DFT results

BEEF-vdW gives Zn<sub>3</sub>P<sub>2</sub>S<sub>8</sub> (space group P-4n2) a ΔH<sub>f</sub> of -0.48 eV atom⁻¹.